Fe2Co3Pt3 (space group P-4m2), -2.4% uniaxial strain along [001] by MACE-MPA-0 (machine-learned potential) -> volume 13.2 Å³ per atom